| Compound | Symmetry | Functional | Density of states within about 0.2 eV of the Fermi energy [states/eV per atom] |
|---|---|---|---|
| Ti5ZnGa2 | I4/mmm | r2SCAN | 0.879 |